Calculated properties

Crystal; Symmetry; System; Theory; Remark; Result
YMgPd6; P4/mmm; on the lattice of CaMgPd6; GGA-PBEsol; -; "ρab (phonon-limited, 300 K) 16.42 micro-ohm cm; phonon-induced electrical resistivity in the c direction at 300 K 16.55 micro-ohm cm; electron-phonon coupling strength λ 0.307; mean free path of electrons at 300 K 8.985 nm"
Ti4GaN2S; P-6m2; on the lattice of Ti4GaC2S; GGA-PBEsol; -; "ρab (phonon-limited, 300 K) 25.29 micro-ohm cm; phonon-induced electrical resistivity in the c direction at 300 K 65.92 micro-ohm cm; electron-phonon coupling strength λ 0.410; mean free path of electrons at 300 K 4.658 nm"
TiCuGe; P4/nmm; on the lattice of ZrCuGe; r²SCAN; -; "ρab (phonon-limited, 300 K) 26.91 micro-ohm cm; phonon-induced electrical resistivity in the c direction at 300 K 28.47 micro-ohm cm; electron-phonon coupling strength λ 0.323; mean free path of electrons at 300 K 5.722 nm"
Ta3Mo2; I4/mmm; -; r²SCAN; -; "ρab (phonon-limited, 300 K) 8.953 micro-ohm cm; phonon-induced electrical resistivity in the c direction at 300 K 13.05 micro-ohm cm; electron-phonon coupling strength λ 0.560; mean free path of electrons at 300 K 8.096 nm"
YZr2Rh intermetallic; P4mm, no. 99; -; GGA-PBEsol; doubtful; "ρab (phonon-limited, 300 K) 92.86 micro-ohm cm; phonon-induced electrical resistivity in the c direction at 300 K 140.3 micro-ohm cm; electron-phonon coupling strength λ 1.857; mean free path of electrons at 300 K 1.325 nm"
CaRu2GeAs; I4mm; on the lattice of SrRu2GeAs; GGA-PBEsol; -; "ρab (phonon-limited, 300 K) 33.44 micro-ohm cm; phonon-induced electrical resistivity in the c direction at 300 K 23.34 micro-ohm cm; electron-phonon coupling strength λ 0.331; mean free path of electrons at 300 K 5.868 nm"
CaYSe2; R-3m; -; r²SCAN; -; "ρab (phonon-limited, 300 K) 25.44 micro-ohm cm; phonon-induced electrical resistivity in the c direction at 300 K 36.40 micro-ohm cm; electron-phonon coupling strength λ 0.362; mean free path of electrons at 300 K 6.681 nm"
lutetium palladium germanide LuPd2Ge2; I4/mmm, no. 139; -; r²SCAN; -; "ρab (phonon-limited, 300 K) 36.19 micro-ohm cm; phonon-induced electrical resistivity in the c direction at 300 K 14.15 micro-ohm cm; electron-phonon coupling strength λ 0.618; mean free path of electrons at 300 K 5.165 nm"
CNVZr; R-3m, no. 166; at the lattice parameters of VTiCN; r²SCAN; -; "ρab (phonon-limited, 300 K) 69.33 micro-ohm cm; phonon-induced electrical resistivity in the c direction at 300 K 104.6 micro-ohm cm; electron-phonon coupling strength λ 1.265; mean free path of electrons at 300 K 2.222 nm"
Cu6MgAl intermetallic; P-6m2, no. 187; at the lattice parameters of Cu6ZnAl; GGA-PBEsol; -; "ρab (phonon-limited, 300 K) 5.312 micro-ohm cm; phonon-induced electrical resistivity in the c direction at 300 K 3.348 micro-ohm cm; electron-phonon coupling strength λ 0.213; mean free path of electrons at 300 K 22.30 nm"
molybdenum niobium antimonide Mo2NbSb; P42/mmc, no. 131; -; r²SCAN; -; "ρab (phonon-limited, 300 K) 18.94 micro-ohm cm; phonon-induced electrical resistivity in the c direction at 300 K 18.88 micro-ohm cm; electron-phonon coupling strength λ 0.514; mean free path of electrons at 300 K 5.680 nm"
Cu6AlGa; P-6m2; -; r²SCAN; -; "ρab (phonon-limited, 300 K) 5.447 micro-ohm cm; phonon-induced electrical resistivity in the c direction at 300 K 3.746 micro-ohm cm; electron-phonon coupling strength λ 0.285; mean free path of electrons at 300 K 18.21 nm"
TiWZn4 intermetallic; P4/mmm, no. 123; -; r²SCAN; doubtful; ρab (phonon-limited, 300 K) 11.09 micro-ohm cm
SrPdNiZn; R3m; -; r²SCAN; doubtful; "ρab (phonon-limited, 300 K) 12.71 micro-ohm cm; phonon-induced electrical resistivity in the c direction at 300 K 47.84 micro-ohm cm; electron-phonon coupling strength λ 0.302; mean free path of electrons at 300 K 8.543 nm"
Mo3Rh2Pt intermetallic; P4/mmm, no. 123; at the lattice parameters of V3Rh2Pt; r²SCAN; -; "ρab (phonon-limited, 300 K) 8.694 micro-ohm cm; phonon-induced electrical resistivity in the c direction at 300 K 12.68 micro-ohm cm; electron-phonon coupling strength λ 0.292; mean free path of electrons at 300 K 14.13 nm"
BCo2SiY; I4mm, no. 107; -; r²SCAN; -; "ρab (phonon-limited, 300 K) 22.47 micro-ohm cm; phonon-induced electrical resistivity in the c direction at 300 K 9.343 micro-ohm cm; electron-phonon coupling strength λ 0.287; mean free path of electrons at 300 K 8.405 nm"
titanium tantalum nitride TiTa3N4; P-6m2, no. 187; at the lattice parameters of TiMo3N4; GGA-PBEsol; -; "ρab (phonon-limited, 300 K) 19.68 micro-ohm cm; phonon-induced electrical resistivity in the c direction at 300 K 208.2 micro-ohm cm; electron-phonon coupling strength λ 0.400; mean free path of electrons at 300 K 6.790 nm"
ZrNi2Si2; I4/mmm; -0.75% uniaxial strain along [001]; r²SCAN; -; "ρab (phonon-limited, 300 K) 15.97 micro-ohm cm; phonon-induced electrical resistivity in the c direction at 300 K 8.723 micro-ohm cm; electron-phonon coupling strength λ 0.306; mean free path of electrons at 300 K 8.481 nm"
W2TiAl intermetallic; P42/mmc, no. 131; -; r²SCAN; -; "ρab (phonon-limited, 300 K) 126.3 micro-ohm cm; phonon-induced electrical resistivity in the c direction at 300 K 44.97 micro-ohm cm; electron-phonon coupling strength λ 1.088; mean free path of electrons at 300 K 1.546 nm"
B3N2As; P3m1; at 2 GPa; r²SCAN; -; "ρab (phonon-limited, 300 K) 21.30 micro-ohm cm; phonon-induced electrical resistivity in the c direction at 300 K 39.01 micro-ohm cm; electron-phonon coupling strength λ 0.305; mean free path of electrons at 300 K 14.29 nm"
strontium platinum arsenide SrPtAs; I41md, no. 109; -; GGA-PBEsol; doubtful; "ρab (phonon-limited, 300 K) 43.27 micro-ohm cm; electron-phonon coupling strength λ 0.454"
Ta2NiAl3 intermetallic; P63/mmc, no. 194; pressurized to 5 GPa; r²SCAN; -; "ρab (phonon-limited, 300 K) 28.65 micro-ohm cm; phonon-induced electrical resistivity in the c direction at 300 K 8.392 micro-ohm cm; electron-phonon coupling strength λ 0.136; mean free path of electrons at 300 K 14.95 nm"
lanthanum gold oxide La2AuO2; I4/mmm, no. 139; at the lattice parameters of Y2AuO2; GGA-PBEsol; -; "ρab (phonon-limited, 300 K) 10.27 micro-ohm cm; phonon-induced electrical resistivity in the c direction at 300 K 235.0 micro-ohm cm; electron-phonon coupling strength λ 0.188; mean free path of electrons at 300 K 18.17 nm"
TaRhZn2 intermetallic; P4mm, no. 99; -; r²SCAN; -; "ρab (phonon-limited, 300 K) 61.82 micro-ohm cm; phonon-induced electrical resistivity in the c direction at 300 K 30.12 micro-ohm cm; electron-phonon coupling strength λ 0.615; mean free path of electrons at 300 K 13.41 nm"